formula & system & theory & remark & result \\
\hline
interstitial molecular O$_{2}$ in amorphous In-Ga-Zn-O with In:Ga:Zn of 2:3:1 & next to a cavity, relaxed structure at charge 0: triplet O$_{2}$ bound to In through one O at 2.56 Å, second O not metal-bound & HSE06 (relaxed in HSE06) & a learned potential made the glass; not checked against measurements, and a related check on crystals missed; one site in one model & (0/-2) transition level below the conduction band 0.70 eV; (0/-1) acceptor level below the conduction band 0.59 eV; (-1/-2) double acceptor level below the conduction band 0.82 eV \\
CH$_{2}$CHC(ads) → CHCHC(ads) + H(ads) on HfSi(210) (Si termination, b < c < a setting) & - & r2SCAN+rVV10//rev-vdW-DF2 & the same calculation in rev-vdW-DF2 missed its lab check & forward activation barrier from the adsorbed reactant 1.08 eV \\